Simulation summary

- orthorhombic YSi(010)/zircon-type CaCrO4(100) junction: r2SCAN+rVV10 closest atomic contact across the interface 2.17 Å, interface dipole barrier -2.73 eV
- fcc Au(100)/orthorhombic GaO2H(100) junction: r2SCAN+rVV10 closest atomic contact across the interface 2.61 Å, interface dipole barrier 0.742 eV